{"formula": "monoclinic hafnium(IV) oxide", "case": "nearest-neighbor Ba_Hf–C_O pair, charge +1, spin 1/2, on the O site with 3 Hf at a mean 2.08 Å, about C1 symmetry, nucleus: Hf with 7 O at 2.01 to 2.25 Å, 3.15 Å from the atom with the most spin", "xc": "DD-PBE0 on HSE06 geometries", "remark": "this charge is never the stable one; the isotropic part lacks core polarization", "A_iso(¹⁷⁷Hf) [MHz]": 33.8, "¹⁷⁷Hf dipolar HFC A_dip (A∥ = A_iso + 2A_dip) [MHz]": 2.21}